We ran DFT (r2SCAN) on Pt3Rh2Al (Cmmm) and found that its bulk modulus is 251 GPa.
When Pt5Au intermetallic (Cmmm) is calculated with LAK, the volume is 16.5 Å³ per atom.
When Mn4Co8ZnIn3 intermetallic (Pm-3m) ((110) in-plane biaxial strain of +0.5%) is calculated with hybrid DFT (HSE06), the calculated band gap is 0.00 eV.
When Ta2Se8ICl (P1) is calculated with r²SCAN+D3(BJ), the energy of formation is -0.59 eV per atom.